Simulation summary

cubic MgTaRu2 [Fm-3m, cubic], (110) face, 6.6 Å thick film | DFT-r2SCAN | theoretical VBM–CBM gap 0.0 eV
Ti4MoRu3 [P4/mmm], Hf substituting for Ti (next to 8 Ru), 1 in 16 | DFT-HSE06 | substitution energy E_sub 0.3 eV
monoclinic LaYSc2Cu4O8 [C2/m, monoclinic] | DFT-PBEsol (remark: doubtful: it relaxed to a cell whose proportions differ from the given one's by over 8%) | E_f -2.3 eV atom⁻¹
tetragonal Ti2TaMn [P4/mmm, tetragonal] | DFT-HSE06 | near-Fermi-level density of states (DOS, window half-width ≈ 0.4 eV) 0.584 states/eV per atom
Nb2WAlC2 [P63mc], neutral C vacancy (next to 6 Nb), 48-atom cell | DFT-r2SCAN | near-Fermi-level density of states (DOS, window half-width ≈ 0.4 eV) 0.389 states/eV per atom
cubic AgAu3Sn4Sb4 [P-43m, cubic] | DFT-r2SCAN | E_f 0.1 eV atom⁻¹
BiGaSnTe [R3m], sheet, 1 layer | r²SCAN+D3(BJ) (remark: doubtful) | electron affinity (EA) 3.8 eV
cubic Hf2MoPd [Fm-3m, cubic], (110) face, 6.9 Å thick film | DFT-HSE06 | theoretical VBM–CBM gap 0.0 eV
Mg4NiRhCo2Sb4 [I222] | MACE-MPA-0 (machine-learned potential) | volume per atom 19 A^3/atom
Sc4Ru3Ga [R-3m] | DFT-PBEsol | K_0 139 GPa
trigonal LaYZn2In2 [P-3m1, trigonal], (11-20) face, 7.0 Å thick film | DFT-HSE06 | theoretical VBM–CBM gap 0.0 eV
HfTa2SnSe8 [P2/m], neutral Ta vacancy, 36-atom cell, from the pure elements | optB88-vdW (remark: doubtful: it includes the strain energy of another functional's geometry) | formation energy E_f 4.1 eV
hexagonal LaNi4Ga6 [P-6m2, hexagonal] | OFR2 | volume per atom 15 A^3/atom
tetragonal MgTi2Pt2 [P4/mbm, tetragonal], (101) face, 9.6 Å thick film | MACE-MPA-0 (machine-learned potential) (remark: doubtful: the cells may differ in a second way, such as a distortion that only some of them made, so their differences needn't come from the stated change) | surface energy 1.6 J/m^2
tetragonal Ti4NiZn [P4/mmm, tetragonal], (110) face, 8.4 Å thick film | DFT-r2SCAN | near-Fermi-level density of states (DOS, window half-width ≈ 0.2 eV) 0.829 states/eV per atom | spin polarisation near the Fermi level -1.83 % | largest atomic spin magnetic moment 1.157 μB
cubic Ti6PtSn [Pm-3, cubic], Au substitutional on Pt, substitution level 1/4 | BEEF-vdW (remark: doubtful: it includes the strain energy of another functional's geometry) | substitution energy E_sub 1.1 eV
tetragonal Nb7V [I4/mmm, tetragonal], neutral vacancy on the Nb sublattice (next to 12 Nb and 2 V), supercell of 32 atoms, under vanadium-rich conditions | DFT-HSE06 (remark: doubtful: it includes the strain energy of another functional's geometry) | formation energy E_f 3.1 eV
orthorhombic V2Cr2Al5 [Immm, orthorhombic] | DFT-r2SCAN (remark: doubtful) | volume per atom 15 A^3/atom
trigonal Co2PtCu4Al3 [P3m1, trigonal], neutral Cu-on-Co antisite defect (11-fold site), 30-atom supercell, referenced to the pure elements | DFT-r2SCAN | formation energy E_f -0.5 eV
Au4GeSb3 [Pm-3m] | DFT-r2SCAN | length of lattice vector a 5.635 angstrom | volumetric mass density 11.38 g/cm^3 | average nearest-neighbor distance 2.817 angstrom | mean separation ⟨d⟩ between gold and its 6 closest neighbors 2.817 angstrom
Tl3SeF [P21/m], (010) surface, 8.4 Å film | DFT-PBEsol | surface energy 0.2 J/m^2
tetragonal Ni4PdAlGa2 [P4/mmm, tetragonal] | PBEsol+DMFT | long-time d-shell moment in the paramagnet (maximum over sites) 0.049 μB | largest instantaneous d-shell moment m_inst 0.973 μB | quasiparticle mass enhancement 1.288
Ge4Se3Te [Pm], neutral Se-on-Te antisite, 32-atom cell, from the pure elements | r²SCAN+rVV10 | formation energy E_f -0.5 eV
rhombohedral Hf2ZnN [R-3m, rhombohedral] | MACE-MPA-0 (machine-learned potential) | volume per atom 16 A^3/atom